{"formula": "gas-phase ion-pair formation e⁻ + TaF4(OiPr) → TaF3(OiPr)⁺ + F⁻ + e⁻", "xc": "PBE0-D3(BJ)//ωB97X-D3(BJ)", "remark": "not checked against measurements", "thermodynamic threshold energy at 0 K [eV]": 9.09}
{"formula": "the gas-phase dissociative electron attachment e⁻ + GeMe2I → GeMe2 + I⁻", "xc": "ωB97M-V//ωB97X-D3(BJ)", "remark": "not checked against measurements; a structure keeps a stray imaginary mode", "thermodynamic threshold energy at 0 K [eV]": -1.14}
{"formula": "the gas-phase dissociative electron attachment e⁻ + CrOF → CrF + O⁻", "xc": "r2SCAN-D4//ωB97X-D3(BJ)", "remark": "not checked against measurements", "thermodynamic threshold energy at 0 K [eV]": 3.89}
{"formula": "the gas-phase dissociative ionization e⁻ + AlH(nBu) → AlH⁺ + nBu + 2 e⁻", "xc": "ωB97M-V//ωB97X-D3(BJ)", "remark": "not checked against measurements", "thermodynamic threshold energy at 0 K [eV]": 9.85}
{"formula": "gas-phase dissociative electron attachment e⁻ + ZrCp(NH2)3 → Zr(NH2)3 + Cp⁻", "xc": "ωB97M-V//ωB97X-D3(BJ)", "remark": "not checked against measurements", "thermodynamic threshold energy at 0 K [eV]": 2.36}
{"formula": "the gas-phase dissociative ionization e⁻ + GeBrI3 → GeBrI2 + I⁺ + 2 e⁻", "xc": "r2SCAN-D4//ωB97X-D3(BJ)", "remark": "not checked against measurements", "thermodynamic threshold energy at 0 K [eV]": 12.59}
{"formula": "gas-phase ion-pair formation e⁻ + SiH(OEt)3 → Si(OEt)3⁺ + H⁻ + e⁻", "xc": "r2SCAN-D4//ωB97X-D3(BJ)", "remark": "not checked against measurements", "thermodynamic threshold energy at 0 K [eV]": 9.13}
{"formula": "dissociative attachment process e + ReO₂F → O + ReOF⁻ in the gas phase", "xc": "B2GP-PLYP-D3(BJ)//ωB97X-D3(BJ)", "remark": "not checked against measurements", "thermodynamic threshold energy at 0 K [eV]": 4.88}
{"formula": "gas-phase dissociative ionization e⁻ + AlMeEt → AlEt + CH3⁺ + 2 e⁻", "xc": "CCSD(T)//ωB97X-D3(BJ)", "remark": "not checked against measurements", "thermodynamic threshold energy at 0 K [eV]": 11.67}
{"formula": "gas-phase dissociative electron attachment e⁻ + Hf(OtBu)4 → Hf(OtBu)3⁻ + OtBu", "xc": "r2SCAN-D4//ωB97X-D3(BJ)", "remark": "not checked against measurements", "thermodynamic threshold energy at 0 K [eV]": 4.74}
{"formula": "gas-phase dissociative electron attachment e⁻ + WO2(OH)(OtBu) → WO2(OH) + OtBu⁻", "xc": "r2SCAN-D4//ωB97X-D3(BJ)", "remark": "not checked against measurements", "thermodynamic threshold energy at 0 K [eV]": 3.09}
{"formula": "gas-phase dissociative ionization e⁻ + AlMe2(CH2SiMe3) → AlMe(CH2SiMe3)⁺ (rearranged) + CH3 + 2 e⁻", "xc": "ωB97M-V//ωB97X-D3(BJ)", "remark": "not checked against measurements", "thermodynamic threshold energy at 0 K [eV]": 9.16}
{"formula": "gas-phase dissociative electron attachment e⁻ + SiF3(dmp) → SiF3 + dmp⁻", "case": "dmp: 3-dimethylaminopropyl", "xc": "ωB97M-V//ωB97X-D3(BJ)", "remark": "not checked against measurements", "thermodynamic threshold energy at 0 K [eV]": 4.46}
{"formula": "gas-phase dissociative electron attachment e⁻ + toluene → C7H7⁻ (SMILES Cc1[c]cccc1) + H", "xc": "CCSD(T)//ωB97X-D3(BJ)", "remark": "not checked against measurements", "thermodynamic threshold energy at 0 K [eV]": 3.65}
{"formula": "the gas-phase ion-pair formation e⁻ + AsMe2(iPr) → AsMe2⁻ + iPr⁺ + e⁻", "xc": "B2GP-PLYP-D3(BJ)//ωB97X-D3(BJ)", "remark": "not checked against measurements", "thermodynamic threshold energy at 0 K [eV]": 9.24}
{"formula": "gas-phase DEA reaction CCl₂BrI + e⁻ → CClBrI + Cl⁻", "xc": "ωB97M-V//ωB97X-D3(BJ)", "remark": "not checked against measurements", "thermodynamic threshold energy at 0 K [eV]": -0.68}
{"formula": "the gas-phase dissociative ionization e⁻ + GaMe3(AsH3) → GaMe2(AsH3) + CH3⁺ + 2 e⁻", "xc": "B2GP-PLYP-D3(BJ)//ωB97X-D3(BJ)", "remark": "not checked against measurements", "thermodynamic threshold energy at 0 K [eV]": 13.00}
{"formula": "ionizing collision of an electron with a free HfCl(NH₂)₃ molecule producing Hf(NH₂)₃ + Cl⁺ + 2e", "xc": "CCSD(T)//ωB97X-D3(BJ)", "remark": "not checked against measurements", "thermodynamic threshold energy at 0 K [eV]": 18.37}
{"formula": "gas-phase ion-pair formation e⁻ + TiCl(OMe) → TiCl⁺ + OCH3⁻ + e⁻", "xc": "B2GP-PLYP-D3(BJ)//ωB97X-D3(BJ)", "remark": "not checked against measurements", "thermodynamic threshold energy at 0 K [eV]": 10.41}
{"formula": "Y⁺ + O + 2e⁻ channel of gas-phase YO electron ionization", "xc": "PBE0-D3(BJ)//ωB97X-D3(BJ)", "remark": "not checked against measurements; a ground state's spin is unsure", "thermodynamic threshold energy at 0 K [eV]": 13.38}
{"formula": "neutral H loss channel in DEA to gaseous SnH₂(PH₃) leaving SnH(PH₃)⁻ as a loosely bound complex", "xc": "PBE0-D3(BJ)//ωB97X-D3(BJ)", "remark": "not checked against measurements; a ground state's spin is unsure", "thermodynamic threshold energy at 0 K [eV]": 1.85}
{"formula": "gas-phase ion-pair formation e⁻ + Ta(NEt2)3 → Ta(NEt2)2⁺ (rearranged) + NEt2⁻ + e⁻", "xc": "PBE0-D3(BJ)//ωB97X-D3(BJ)", "remark": "not checked against measurements; a ground state's spin is unsure", "thermodynamic threshold energy at 0 K [eV]": 8.32}
{"formula": "ionizing collision of an electron with a free C₂F₃I molecule producing C₂F₃ + I⁺ + 2e", "case": "parent molecule: trifluoroiodoethylene", "xc": "r2SCAN-D4//ωB97X-D3(BJ)", "thermodynamic threshold energy at 0 K [eV]": 13.16}
{"formula": "gas-phase dissociative ionization e⁻ + Ru(tBu-dad) → Ru + tBu-dad⁺ + 2 e⁻", "case": "tBu-dad: 1,4-di-tert-butyl-1,4-diazabutadiene", "xc": "ωB97M-V//ωB97X-D3(BJ)", "remark": "not checked against measurements; a ground state's spin is unsure; an atom's spin-orbit lowering may be too small", "thermodynamic threshold energy at 0 K [eV]": 10.64}